First-principles data

the product complex of the gas-phase ligand exchange AlF3 + Al(CH3)3 → Al(CH3)F2 + Al(CH3)2F (singlet) was studied in PW6B95-D3(BJ)//ωB97X-D3(BJ) (remark: not checked against measurements), where its H(298 K) − ΣH(free reactants, 298 K) equals -229.8 kJ/mol.